WTiSi2 (Pmc21), +2% uniaxial strain along [001], other dimensions held
functional: PBE
average DOS within approximately ±0.2 eV of the Fermi level: 0.728 states/eV per atom

W3V2Nb (Cmmm)
functional: LDA
remark: doubtful: the k-mesh, or the interpolation on it, may be too coarse
average DOS within approximately ±0.2 eV of the Fermi level: 0.744 states/eV per atom